## two-atom system of uncharged S and Cs in free space, lowest electronic state found, relative to the separate atoms
scalar-relativistic ωB97M-V results
remark: not checked against measurements
interaction energy (2 Å apart): 1.440 eV
interaction energy (2.2 Å apart): -0.916 eV
interaction energy (2.4 Å apart): -2.125 eV

## Cu (Fm-3m), slip by 1/6[11-2] on (111), under 2% compressive biaxial strain in the plane
r2SCAN results
slip vector length: 1.431 Å